Simulation summary

| Crystal | System | Theory | Remark | Result |
|---|---|---|---|---|
| thermal ALD of CoAl on Al/Co-terminated CoAl(110) from Co(iPr-amd)2, then AlH(CH3)2 | doses: 10 Pa for 2 s then 100 Pa for 10 s, with 5 s purges, iPr-amd: N,N'-diisopropylacetamidinate | a mean-field microkinetic model on rev-vdW-DF2 (worse than guessing on published processes) | this model missed its lab check; the precursor already loosens a ligand as it lands; the model has no sink for the precursor's carbon, so any that stays limits growth; no growth of CoAl, with solid C favoured; that may be false, as this functional puts deposition too far uphill | net number of Al atoms deposited per unit area per cycle at 100 °C 0.00 atoms/nm²; net number of Co atoms deposited per unit area per cycle at 100 °C 0.00 atoms/nm²; net number of Al atoms deposited per unit area per cycle at 300 °C 0.00 atoms/nm²; net number of Co atoms deposited per unit area per cycle at 300 °C 0.00 atoms/nm² |
| ABC-type thermal ALD of TiAl (A = TiF<sub>4</sub>, B = AlI<sub>3</sub>, C = H<sub>2</sub>) on the Al-terminated γ-TiAl(110) surface | doses: 10 Pa for 2 s then 100 Pa for 10 s then 100 Pa for 10 s, with 5 s purges | a mean-field microkinetic model on rev-vdW-DF2 (worse than guessing on published processes) | this model missed its lab check; saturation is unsure, as dense layers rebuild the surface; no growth of TiAl; that may be false, as this functional puts deposition too far uphill | net number of Al atoms deposited per unit area per cycle at 100 °C 0.00 atoms/nm²; net number of Ti atoms deposited per unit area per cycle at 100 °C 0.00 atoms/nm² |
| thermal ALD of RuAl on Al-terminated RuAl(100) from RuO4, then Al(CH3)3 | doses: 10 Pa for 2 s then 100 Pa for 10 s, with 5 s purges | a mean-field microkinetic model on rev-vdW-DF2 (worse than guessing on published processes) | this model missed its lab check; saturation is unsure, as dense layers rebuild the surface; no growth of RuAl, with solid Al2O3 favoured; that may be false, as this functional puts deposition too far uphill; not yet steady | net number of Al atoms deposited per unit area per cycle at 300 °C -0.010 atoms/nm²; net number of Ru atoms deposited per unit area per cycle at 300 °C 0.00 atoms/nm² |
| thermal ALD of Al3Ti on Al-terminated Al3Ti(110) from Ti(N(CH3)2)2Cl2, then Al(CH3)3, then H2 | doses: 10 Pa for 2 s then 100 Pa for 10 s then 100 Pa for 10 s, with 5 s purges | a mean-field microkinetic model on r²SCAN+rVV10//rev-vdW-DF2 (worse than guessing on published processes) | this model missed its lab check; growth from the precursor alone may be false; the model has no sink for the precursor's carbon, so any that stays limits growth; saturation is unsure, as dense layers rebuild the surface; no growth of Al3Ti, with solid TiN favoured; that may be false, as this functional puts deposition too far uphill; not yet steady | net number of Al atoms deposited per unit area per cycle at 200 °C 0.058 atoms/nm²; net number of Ti atoms deposited per unit area per cycle at 200 °C 0.013 atoms/nm² |
| Al<sub>3</sub>Ta film grown by thermal ALD from successive TaF<sub>5</sub>, Al(CH<sub>3</sub>)<sub>3</sub> and H<sub>2</sub> exposures, in that order, on Al-terminated Al<sub>3</sub>Ta(110) | doses: 10 Pa for 2 s then 100 Pa for 10 s then 100 Pa for 10 s, with 5 s purges | a mean-field microkinetic model on rev-vdW-DF2 (worse than guessing on published processes) | this model missed its lab check; saturation is unsure, as dense layers rebuild the surface; no growth of Al3Ta, with solid TaC favoured; that may be false, as this functional puts deposition too far uphill | net number of Al atoms deposited per unit area per cycle at 100 °C 0.00 atoms/nm²; net number of Ta atoms deposited per unit area per cycle at 100 °C 0.11 atoms/nm² |
| Rh(acac)(CO)<sub>2</sub>/Al(CH<sub>3</sub>)<sub>3</sub>/H<sub>2</sub> thermal ALD process for RhAl on Al/Rh-terminated RhAl(110) | doses: 10 Pa for 2 s then 100 Pa for 10 s then 100 Pa for 10 s, with 5 s purges, acac: acetylacetonate | a mean-field microkinetic model on RPBE//rev-vdW-DF2 (worse than guessing on published processes) | this model missed its lab check; the model has no sink for the precursor's carbon, so any that stays limits growth; saturation is unsure, as dense layers rebuild the surface; self-limited growth, off the film's composition, with solid Al2O3 favoured | net number of Al atoms deposited per unit area per cycle at 400 °C 3.2 atoms/nm²; net number of Rh atoms deposited per unit area per cycle at 400 °C 0.70 atoms/nm² |
| thermal ALD of CuAl2 on Al-terminated θ-CuAl2(001) from Cu(P(CH3)3)(acac), then AlI3, then H2 | doses: 10 Pa for 2 s then 100 Pa for 10 s then 100 Pa for 10 s, with 5 s purges, acac: acetylacetonate | a mean-field microkinetic model on optB88-vdW//rev-vdW-DF2 (worse than guessing on published processes) | this model missed its lab check; the precursor already loosens a ligand as it lands; the model has no sink for the precursor's carbon, so any that stays limits growth; saturation is unsure, as dense layers rebuild the surface; no growth of CuAl2, with solid Al2O3 favoured; that may be false, as this functional puts deposition too far uphill; not yet steady | net number of Al atoms deposited per unit area per cycle at 100 °C -0.011 atoms/nm²; net number of Cu atoms deposited per unit area per cycle at 100 °C 0.00 atoms/nm²; net number of Al atoms deposited per unit area per cycle at 300 °C -0.076 atoms/nm²; net number of Cu atoms deposited per unit area per cycle at 300 °C -0.024 atoms/nm² |
| thermal ALD of Al3Sc on Al/Sc-terminated Al3Sc(111) from Sc(MeCp)3, then Al(CH3)3, then H2 | doses: 10 Pa for 2 s then 100 Pa for 10 s then 100 Pa for 10 s, with 5 s purges | a mean-field microkinetic model on r²SCAN+rVV10//rev-vdW-DF2 (worse than guessing on published processes) | this model missed its lab check; growth from the precursor alone may be false; the precursor already loosens a ligand as it lands; the model has no sink for the precursor's carbon, so any that stays limits growth; no growth of Al3Sc, with solid C favoured; that may be false, as this functional puts deposition too far uphill; the co-reactant alone keeps depositing its own metal | net number of Al atoms deposited per unit area per cycle at 300 °C 0.81 atoms/nm²; net number of Sc atoms deposited per unit area per cycle at 300 °C 0.00 atoms/nm² |